formula	space group	system	theory	remark	defect formation energy [eV]
InGa5P3As3	No. 25	v_P (q = 0) center (next to 3 Ga and 1 In), 24-atom cell, from the pure elements	r²SCAN	-	3.2
Zr2N2O	C2/m	neutral Zr vacancy (5-fold site), 30-atom cell, from the pure elements	r²SCAN	-	10.9
Ti2TaMo2	No. 166	Ta_Ti (q = 0) center, 35-atom cell, from the pure elements	r2SCAN+rVV10	-	0.0
SrAg8Ga4	No. 12	v_Ag (q = 0) center (14-fold site), 26-atom cell, from the pure elements	rev-vdW-DF2	doubtful: it includes the strain energy of another functional's geometry	0.6
LaInO	No. 129	H_i (q = 0) center, 24-atom cell, from the pure elements	HSE	doubtful: it includes the strain energy of another functional's geometry	-0.1
SrCoZnP	No. 129	v_P (q = 0) center, 32-atom cell, from the pure elements	r²SCAN	-	4.1
Nb2CuCS2	P3m1	neutral Cu-on-S antisite (6-fold site), 24-atom cell, from the pure elements	LDA	-	3.0
Mo2RuTe4	P1	neutral Ru vacancy (site 2 of 2), 28-atom cell, from the pure elements	HSE	doubtful: it includes the strain energy of another functional's geometry	3.1
Fe4PdNi7	No. 2	v_Ni (q = 0) center (site 1 of 4), 24-atom cell, from the pure elements	r2SCAN+rVV10	doubtful: it includes the strain energy of another functional's geometry	1.7
In4GaB2As7	No. 44	v_In (q = 0) center (site 1 of 2), 28-atom cell, from the pure elements	PET-MAD-S 1.6+D3(BJ) (machine-learned potential)	-	2.9
LaIr3Ni2	No. 191	La_Ni (q = 0) center, 36-atom cell, from the pure elements	BEEF-vdW	doubtful: it includes the strain energy of another functional's geometry	2.5
SrPtCuZn	No. 160	Zn_Pt (q = 0) center, 32-atom cell, from the pure elements	r2SCAN+SOC	doubtful: it includes the strain energy of another functional's geometry	1.2
PtS2	No. 227	S_Pt (q = 0) center, 24-atom cell, S-rich	GGA-PBEsol	-	1.0
K2Cr2O7	No. 15	v_O (q = 0) center (site 4 of 4), 44-atom cell, from the pure elements	TM	doubtful: it includes the strain energy of another functional's geometry	3.0
TaCuGe2	No. 129	Cu_Ta (q = 0) center, 32-atom cell, from the pure elements	SOGGA	doubtful: it includes the strain energy of another functional's geometry	2.1
In5AlAs6	No. 6	v_As (q = 0) center (site 3 of 6), 24-atom cell, from the pure elements	GGA-PBEsol	-	2.3
ScCu6Si2	No. 123	O_i (q = 0) center, 36-atom cell, from the pure elements	optB88-vdW	doubtful: it includes the strain energy of another functional's geometry	-1.7
Y4Au3Zn	Pmm2	neutral Zn interstitial, 32-atom cell, from the pure elements	GGA-PBEsol	-	0.7
Zr2NiAl8	No. 123	v_Al (q = 0) center (site 2 of 3), 33-atom cell, from the pure elements	HSE	doubtful: it includes the strain energy of another functional's geometry	1.3
Ti6Ru7Al16	No. 225	v_Ti (q = 0) center, 29-atom cell, from the pure elements	MACE-MPA-0 (machine-learned potential)	-	1.7
MgPb3Sn2Se6	No. 156	v_Se (q = 0) center (site 5 of 6), 36-atom cell, from the pure elements	PET-MAD-S 1.6 (machine-learned potential)	-	2.7
Y3Pd3Ag2	P63/mcm	neutral Ag vacancy, 32-atom cell, from the pure elements	GGA-PBEsol	-	1.4
InAl3N4	Pm	neutral N vacancy (site 4 of 8), 32-atom cell, from the pure elements	SevenNet-0 (machine-learned potential)	-	2.9
Mg6ZnAl	No. 156	Zn_Mg (q = 0) center (site 2 of 2), 72-atom cell, from the pure elements	HSE	doubtful: it includes the strain energy of another functional's geometry	0.0